First-principles data

TASK run on defect complex of an oxygen vacancy and an added nitrogen atom near the a-Al2O3/a-InGaZn4O7 heterointerface, 1.0 Å from interface 1 on the amorphous InGaZn4O7 side (remark: one site in one model; the glass itself may hold the carrier; includes a wider rearrangement of the stack; the same calculation in HSE06 missed its lab check) finished: +3/+2 CTL referenced to the VBM of amorphous InGaZn4O7 = 0.47 eV, +2/0 CTL referenced to the VBM of amorphous InGaZn4O7 = 0.25 eV, +2/-1 CTL referenced to the VBM of amorphous InGaZn4O7 = 0.30 eV
HISS run on an O vacancy with added N near the interface of amorphous HfO2 on amorphous InGaZn4O7, 1.0 Å into the amorphous HfO2 from interface 1 (remark: one site in one model; a metastable level in HSE06; the glass itself may hold the carrier; the same calculation in HSE06 missed its lab check) finished: 0/-1 CTL referenced to the VBM of amorphous InGaZn4O7 = 2.79 eV